the gas-phase dissociation AlCl(NEt2) → Al(NEt2) + Cl was studied in PBE0-D3(BJ)//ωB97X-D3(BJ) (remark: not checked against measurements), where its BDE at 0 K equals 3.43 eV.

the gas-phase dissociation RuO2F2 → RuO2F + F was studied in PBE0-D3(BJ)//ωB97X-D3(BJ) (remark: not checked against measurements), where its BDE at 0 K equals 3.06 eV.

the removal of CH<sub>2</sub> from gaseous C<sub>2</sub>H<sub>3</sub>Cl to leave CHCl (parent molecule: chloroethylene) was studied in ωB97M-V//ωB97X-D3(BJ) (remark: not checked against measurements; a ground state's spin is unsure), where its BDE at 0 K equals 7.02 eV.

the gas-phase dissociation P(iPr)Cl2 → PCl2 + iPr was studied in r2SCAN-D4//ωB97X-D3(BJ) (remark: not checked against measurements), where its BDE at 0 K equals 2.47 eV.

the dissociation of SbFBr into SbF and Br in the gas phase was studied in r2SCAN-D4//ωB97X-D3(BJ) (remark: not checked against measurements), where its BDE at 0 K equals 2.89 eV.

Within ωB97M-V//ωB97X-D3(BJ), the gas-phase dissociation Mg(iPr)Cl → MgCl + iPr (remark: not checked against measurements) is found to have a BDE at 0 K of 2.24 eV.

Within r2SCAN-D4//ωB97X-D3(BJ), the dissociation of SnOI<sub>2</sub> into SnOI and I in the gas phase (remark: not checked against measurements) is found to have a BDE at 0 K of 1.83 eV.

the removal of H<sub>2</sub>O from gaseous InH(OH<sub>2</sub>) to leave InH was studied in PBE0-D3(BJ)//ωB97X-D3(BJ) (remark: not checked against measurements), where its BDE at 0 K equals 0.28 eV.

the gas-phase dissociation TaCl4(OiPr) → TaCl4 + OiPr was studied in r2SCAN-D4//ωB97X-D3(BJ) (remark: not checked against measurements), where its BDE at 0 K equals 4.17 eV.

the gas-phase dissociation CrMe → Cr + CH3 was studied in CCSD(T)//ωB97X-D3(BJ) (remark: not checked against measurements), where its BDE at 0 K equals 1.99 eV.

the gas-phase dissociation MeNH2 → CH2NH2 + H (parent molecule: methylamine) was studied in ωB97M-V//ωB97X-D3(BJ) (remark: not checked against measurements), where its BDE at 0 K equals 3.89 eV.

Within CCSD(T)//ωB97X-D3(BJ), the gas-phase dissociation InH2(OEt) → InH2 + OEt (remark: not checked against measurements; a structure keeps a stray imaginary mode) is found to have a BDE at 0 K of 3.44 eV.

Within B2GP-PLYP-D3(BJ)//ωB97X-D3(BJ), the gas-phase dissociation Hdmap → (CH3)2NCH2CHCH3 + OH (parent molecule: 1-dimethylamino-2-propanol) (remark: not checked against measurements) is found to have a BDE at 0 K of 4.03 eV.

the gas-phase dissociation Ta(OEt) → Ta + OEt was studied in PBE0-D3(BJ)//ωB97X-D3(BJ) (remark: not checked against measurements; includes a large, rough spin-orbit shift; an atom's spin-orbit lowering may be too small; a structure keeps a stray imaginary mode), where its BDE at 0 K equals 4.26 eV.

Within r2SCAN-D4//ωB97X-D3(BJ), the gas-phase dissociation SnH3(tBu) → SnH3 + tBu (remark: not checked against measurements) is found to have a BDE at 0 K of 2.16 eV.

the gas-phase dissociation SiMe2(OH)2 → SiMe(OH)2 + CH3 was studied in ωB97M-V//ωB97X-D3(BJ) (remark: not checked against measurements), where its BDE at 0 K equals 4.13 eV.

the gas-phase dissociation SnMe(SiH3) → Sn(SiH3) + CH3 was studied in PBE0-D3(BJ)//ωB97X-D3(BJ) (remark: not checked against measurements), where its BDE at 0 K equals 2.23 eV.

Within ωB97M-V//ωB97X-D3(BJ), the dissociation of GaOF into GaO and F in the gas phase (remark: not checked against measurements) is found to have a BDE at 0 K of 4.57 eV.

Within B2GP-PLYP-D3(BJ)//ωB97X-D3(BJ), the dissociation of CrBr<sub>3</sub> into CrBr<sub>2</sub> and Br in the gas phase (remark: not checked against measurements) is found to have a BDE at 0 K of 2.31 eV.

Within r2SCAN-D4//ωB97X-D3(BJ), the gas-phase dissociation Ge(dmamp)2 → Ge(dmamp) + dmamp (dmamp: 1-dimethylamino-2-methyl-2-propoxo) (remark: not checked against measurements) is found to have a BDE at 0 K of 3.74 eV.

Within ωB97M-V//ωB97X-D3(BJ), the gas-phase dissociation PCl2(OtBu) → PCl(OtBu) + Cl (remark: not checked against measurements) is found to have a BDE at 0 K of 3.53 eV.

Within B2GP-PLYP-D3(BJ)//ωB97X-D3(BJ), the dissociation of ScO(OH) into Sc(OH) and O in the gas phase (remark: not checked against measurements) is found to have a BDE at 0 K of 6.71 eV.

the removal of PF<sub>3</sub> from gaseous W(CO)<sub>4</sub>(PF<sub>3</sub>) to leave W(CO)<sub>4</sub> was studied in B2GP-PLYP-D3(BJ)//ωB97X-D3(BJ) (remark: not checked against measurements), where its BDE at 0 K equals 1.93 eV.

Within r2SCAN-D4//ωB97X-D3(BJ), the removal of CO from gaseous Ru(CO)<sub>2</sub>(PH<sub>3</sub>) to leave Ru(CO)(PH<sub>3</sub>) (remark: not checked against measurements; a ground state's spin is unsure) is found to have a BDE at 0 K of 2.14 eV.

the gas-phase dissociation Ru(C2Me2)(CO)4 → Ru(C2Me2)(CO)3 + CO (C2Me2: 2-butyne) was studied in ωB97M-V//ωB97X-D3(BJ) (remark: not checked against measurements), where its BDE at 0 K equals 0.87 eV.

Within PBE0-D3(BJ)//ωB97X-D3(BJ), the dissociation of WO<sub>2</sub>F into WOF and O in the gas phase (remark: not checked against measurements) is found to have a BDE at 0 K of 6.96 eV.

the dissociation of HfHF<sub>2</sub> into HfHF and F in the gas phase was studied in B2GP-PLYP-D3(BJ)//ωB97X-D3(BJ) (remark: not checked against measurements), where its BDE at 0 K equals 7.10 eV.

Within PBE0-D3(BJ)//ωB97X-D3(BJ), cleavage of the AlCl2–GeH3 bond in gas-phase Al(GeH3)Cl2 (remark: not checked against measurements) is found to have a BDE at 0 K of 2.87 eV.

the removal of O<sub>2</sub>CH from gaseous Mo(O<sub>2</sub>CH)<sub>2</sub> to leave Mo(O<sub>2</sub>CH) was studied in r2SCAN-D4//ωB97X-D3(BJ) (remark: not checked against measurements), where its BDE at 0 K equals 5.11 eV.

Within PBE0-D3(BJ)//ωB97X-D3(BJ), the gas-phase dissociation InH3(NCMe) → InH3 + MeCN (NCMe: acetonitrile) (remark: not checked against measurements) is found to have a BDE at 0 K of 0.53 eV.

the gas-phase dissociation IrCp(PMe3) → IrCp + PMe3 was studied in r2SCAN-D4//ωB97X-D3(BJ) (remark: not checked against measurements), where its BDE at 0 K equals 3.06 eV.

Within PBE0-D3(BJ)//ωB97X-D3(BJ), the gas-phase dissociation AlCl3(NCMe) → AlCl2(NCMe) + Cl (NCMe: acetonitrile) (remark: not checked against measurements) is found to have a BDE at 0 K of 5.17 eV.